crystal  space group  case  functional  remark  cell spin magnetic moment [Bohr magnetons]  largest on-site spin moment [Bohr magnetons]
BiK₃Nb₂O₉  P3̄m1  neutral K vacancy (V_K) (site 2 of 2), 30 atoms per supercell  PBEsol  doubtful  0.262  0.037
zirconia  Pca2₁  Ag substitutional on Zr (Ag_Zr), substitution level 1/8  r2SCAN+D3(BJ)  -  1  0.429
Cd₃Se₂Te  Fdd2  neutral Cd vacancy (V_Cd) (site 3 of 3), 24 atoms per supercell  optB88-vdW  doubtful  0.178  0.041
F₅PdSr  C2/c  Au substitutional on Pd (Au_Pd), 25% Au doping  PBEsol  doubtful: a missing or small moment may come from starting with too little spin, or none  1  0.292